Calculated properties

Mg3Co2 (space group P4132) by DFT-r2SCAN → bulk modulus 74 GPa
A15 Cr3Ge by DFT-PBEsol → mass density 8.18 g/cc, energy above the convex hull of competing phases -145 meV/atom, Fermi-level density of states 0.75 per eV per atom [measured: density = 7.28 g/cm³ (cubic)]
Rb2YSbS4 (space group R-3m) by G0W0 with spin-orbit coupling → calculated band gap Eg 1.81 eV
Nb4Tc2O15 (space group C2/c) by DFT-r2SCAN → magnetic moment 0.00 μB per atom
Sr2Mg3S5 (space group Cmcm) by DFT-r2SCAN → formation enthalpy -1.91 eV/atom
Cu2NiWO5 (space group P-1) by r2SCAN+U → largest atom-resolved magnetic moment 1.67 μB, spontaneous magnetization 0.00 T, magnetic energy difference ΔE = E_other − EFM (lowest-energy other order) -4 meV per magnetic atom
Mg6Mo2O9 (space group C2/m) by r2SCAN+U → mass density 4.62 g/cc, energy above the convex hull of competing phases 31 meV/atom
Li2FeF4 (space group Pbam) by r2SCAN+U → calculated Eg^dir 3.42 eV
CaCo2O4 (space group P4122) by DFT-r2SCAN → ε∞ (r2SCAN) 6.49
CsK4BaMg8Ga8(NO)F48·2H2O (space group P1), start: HSE06 by GW (G0W0@HSE06) → calculated band gap Eg 6.82 eV
CSb7 (space group R3m) by r2SCAN+rVV10 → formation enthalpy 0.45 eV/atom
PtCu2P2 (space group Pc) by r2SCAN+rVV10 → mass density 9.12 g/cc, energy above the convex hull of competing phases 78 meV/atom, cohesive energy (E_coh) 4.70 eV/atom, Fermi-level density of states 0.17 per eV per atom